Computed values

According to r2SCAN, Sb impurity in HfC in Fm-3m (rich limits set by the pure elements or spontaneous vacancies, ignoring other compounds) (remark: this method missed its lab check; this route is in doubt) has an equilibrium activation energy of diffusion by Hf vacancies, from its most stable site (Hf-rich) of 12.92 eV and an equilibrium activation energy of diffusion by Hf vacancies, from its most stable site (C-rich) of 10.23 eV. According to r2SCAN, In impurity in HfN in Fm-3m (rich limits set by the pure elements or spontaneous vacancies, ignoring other compounds) (remark: this method missed its lab check) has an equilibrium activation energy of diffusion by Hf vacancies, from its most stable site (Hf-rich) of 5.40 eV, an equilibrium activation energy of diffusion by N vacancies, from its most stable site (Hf-rich) of 6.05 eV, an equilibrium activation energy of diffusion by Hf vacancies, from its most stable site (N-rich) of 4.52 eV and an equilibrium activation energy of diffusion by N vacancies, from its most stable site (N-rich) of 8.70 eV. According to RPBE on r2SCAN geometries, Re impurity in HfB2 in P6/mmm (rich limits set by the pure elements or spontaneous vacancies, ignoring other compounds) (remark: the same calculation in r2SCAN missed its lab check; may not be converged with the cell's size; this route is in doubt) has an equilibrium activation energy of diffusion by Hf vacancies, from its most stable site (Hf-rich) of 9.34 eV and an equilibrium activation energy of diffusion by Hf vacancies, from its most stable site (B-rich) of 6.41 eV.